Calculated properties

Calculations on pyrochlore Cd2Ru2O7 with DFT (r2SCAN) yield a heat of formation of -1.21 eV atom⁻¹.
With r²SCAN+U, we obtain for CuHgO2 [C2/m] a B_0 of 63 GPa.
With r²SCAN+rVV10, we obtain for LaCuSiTe4 [P-1] (ISPIN = 1) a heat of formation of -0.65 eV atom⁻¹.
With DFT (r2SCAN), we obtain for ZnTaN2 [Cmcm] a magnetic moment of 0.00 μB per atom.
With DFT (r2SCAN), we obtain for Fe24AsS23 [P4mm] a maximum on-site magnetic moment of 2.96 Bohr magnetons, a saturation magnetisation μ_0M_s of 0.00 T and an absolute DOS spin polarization at E_F of 0.00 %.
Calculations on Sc2NiGa [Fm-3m] with DFT (r2SCAN) yield a volume per atom of 17.2 Å^3/atom.
Calculations on Sr2Mn2Co4Ni4Be3Si3As4 [I4/mmm] with DFT (r2SCAN) yield a volume per atom of 14.1 Å^3/atom.
Calculations on ordered FeSn0.5Ge0.5 [P6mm] with DFT (r2SCAN) yield a heat of formation of 0.06 eV atom⁻¹.
Calculations on trirutile-type NiSb2O6 (start: HSE06) with spin-polarised G0W0@HSE06 (with r²SCAN+U's spin-orbit coupling added) yield a G0W0(HSE06) quasiparticle gap including SOC of 3.53 eV, a splitting between majority- and minority-spin CBMs (HSE06-based G0W0, SOC included) of 0.00 eV and a separation between the CBM and the lowest empty d state in spin-orbit-corrected one-shot GW starting from HSE06 of 3.26 eV.
With DFT (r2SCAN), we obtain for IrCuSi2 [C2/m] a volume per atom of 15.1 Å^3/atom.
With DFT (r2SCAN), we obtain for SrNb2S6 [P-31m] (ISPIN = 1) a calculated energy band gap of 1.25 eV.
In experiments on In0.5Ga0.5As (alloy, F-43m), the band gap is 0.72 eV (polycrystal, 300 K, direct, n = 5e16 to 2.5e18 cm-3, photoconductivity). With hybrid DFT (HSE06), we obtain for chalcopyrite-ordered In0.5Ga0.5As a calculated energy band gap of 0.86 eV.
Calculations on MnF3 [C2/c] (double counting: following, bands: r2scan, kelvin: 600) with r²SCAN+DMFT at 600 K, paramagnetic yield a DMFT band gap in the paramagnetic phase of 2.4 eV and a largest long-lived local moment along one axis in paramagnetic DMFT of 3.92 Bohr magnetons.
With r²SCAN+U fit to orders, Monte Carlo, we obtain for RbFeO2 [Pna2_1] (transition: Néel) a T_N from exchange constants fitted to spin-configuration energies of 821 K.
Calculations on BaCo2RuO5 [P1] with r²SCAN+U yield a heat of formation of -1.68 eV atom⁻¹.
With r²SCAN+rVV10, we obtain for CrSn3P4 [P-3] (remark: the magnetic order is undecided) a magnetic moment of 0.35 μB per atom.